First-principles data

Crystal, Symmetry, System, Theory, Result
tetragonal Ir3In2Al, "P4/mmm, #123", (001) plane strained biaxially by +3.6%, TM, "density of states within about 0.2 eV of the Fermi level 0.338 states/eV per atom; energy relative to the unstrained cell 28.71 meV/atom; mean in-plane stress, positive in tension 6.847 GPa"
orthorhombic WRu3N4, "Cmm2, #35", -, GGA-PBEsol, density of states within about 0.2 eV of the Fermi level 0.581 states/eV per atom